Calculated properties

rev-vdW-DF2//r2SCAN+rVV10 run on Ru(0001) (clean surface), tetrakis(ethylmethylamido)hafnium adsorbed on a full inhibitor layer of pyridine (bound by pyridine → pyridine*; 2.5 per nm²), simulation cell cross-section 1.57 nm² (remark: not checked against measurements) finished: molecular adsorption energy (negative if bound) = -0.85 eV
r2SCAN+rVV10 run on W(110) (clean surface), HfCl4 adsorbed on a full inhibitor layer of butanethiol (bound by BuSH → C4H9S* + ½ H2; 6.1 per nm²), less one molecule per cell,, simulation cell cross-section 1.48 nm² (remark: not checked against measurements; the reference layer relaxed to a lower form) finished: molecular adsorption energy (negative if bound) = -0.44 eV